DFT results

1. solute Mg at the Σ11 (113) [1-10] symmetric tilt boundary of a bcc Mo bicrystal, boundary loaded with 1.01 solute atoms per nm²: r2SCAN meta-GGA (remark: this method missed its lab check) energy change on moving the solute from its most stable bulk Mo site to the most stable segregation site (negative if bound) -1.16 eV